First-principles data

Task: estimate the hybrid DFT (HSE06) result for nickel in an interstitial position (Ni_i) in monoclinic HfO2 (charge +1, spin 1/2, about Ci symmetry, nucleus: Hf with 7 O at 2.03 to 2.28 Å, 4.72 Å from the atom with the most spin, mean of 2 alike) (remark: hardly checked against measurements for such a metal; the isotropic part lacks core polarization).
Answer: Hf-177 isotropic HFCC -1.17 MHz and axial hyperfine constant b of hafnium-177 with A∥ = a + 2b -0.01 MHz